First-principles data

Ga dangling bond (backed by three As) with Si in place of the Ga near the interface of Al2O3 on In0.5Ga0.5As(110), 0.8 Å into the In0.5Ga0.5As from interface 2, the lower (110) face of In0.5Ga0.5As against Al2O3 / DFT-HSE06 (remark: one site in one model; this method missed its lab check) / (+2/+1) charge transition level above the VBM of In<sub>0.5</sub>Ga<sub>0.5</sub>As 0.11 eV / (+1/0) charge transition level above the VBM of In<sub>0.5</sub>Ga<sub>0.5</sub>As 0.52 eV